Simulation summary

We ran r2SCAN on hexagonal YMnC₂ (P6₃/mmc, hexagonal) and found that its reflectivity for light of wavelength 450 nm is 35 %, its reflectivity for light of wavelength 550 nm is 30 %, its reflectivity for light of wavelength 633 nm is 32 % and its reflectivity for light of wavelength 650 nm is 33 %.

When orthorhombic Zr₄Al₁₁Ge (Pmmm, orthorhombic) is calculated with r2SCAN, the reflectivity for light of wavelength 450 nm is 54 %, the reflectivity for light of wavelength 550 nm is 58 %, the reflectivity for light of wavelength 633 nm is 58 % and the reflectivity for light of wavelength 650 nm is 57 %.

We ran r2SCAN on T2 phase W₅SiB₂ and found that its reflectivity for light of wavelength 450 nm is 49 %, its reflectivity for light of wavelength 550 nm is 64 %, its reflectivity for light of wavelength 633 nm is 69 % and its reflectivity for light of wavelength 650 nm is 70 %.

When orthorhombic TmNiGa (Pnma, orthorhombic) is calculated with r2SCAN, the reflectivity for light of wavelength 450 nm is 47 %, the reflectivity for light of wavelength 550 nm is 55 %, the reflectivity for light of wavelength 633 nm is 58 % and the reflectivity for light of wavelength 650 nm is 58 %.

We ran r2SCAN+rVV10 on rhombohedral Zr₃NbTe₈ (R3̄m, rhombohedral) and found that its reflectivity for light of wavelength 450 nm is 29 %, its reflectivity for light of wavelength 550 nm is 25 %, its reflectivity for light of wavelength 633 nm is 33 % and its reflectivity for light of wavelength 650 nm is 36 %.

When orthorhombic Ag₆SnSb (Pmm2, orthorhombic) is calculated with r2SCAN, the reflectivity for light of wavelength 450 nm is 63 %, the reflectivity for light of wavelength 550 nm is 65 %, the reflectivity for light of wavelength 633 nm is 64 % and the reflectivity for light of wavelength 650 nm is 63 %.

We ran r2SCAN+rVV10 on tetragonal La₄Ag₃Sb₈ (I4̄2m, tetragonal) and found that its reflectivity for light of wavelength 450 nm is 46 %, its reflectivity for light of wavelength 550 nm is 42 %, its reflectivity for light of wavelength 633 nm is 38 % and its reflectivity for light of wavelength 650 nm is 38 %.

When monoclinic Mg₂Ni₂Ga (C2/c, monoclinic) is calculated with r2SCAN, the reflectivity for light of wavelength 450 nm is 53 %, the reflectivity for light of wavelength 550 nm is 57 %, the reflectivity for light of wavelength 633 nm is 61 % and the reflectivity for light of wavelength 650 nm is 62 %.